Calculations on the reaction W-O + HBr → W-Br + H-O of one molecule with one W-O bond in WO3 in the amorphous state (a single typical 1.91 Å bond between the attacked W (bound to 5 O) and the leaving O (bound to 2 W, bond angle 108°)) with r2SCAN+rVV10 (remark: not checked against measurements; a learned potential made the glass; its cells are open ones, with large voids; the search is unsure in glasses with a metal) yield an E(pre-reaction complex) − E(empty glass) − E(free molecule) of -0.59 eV.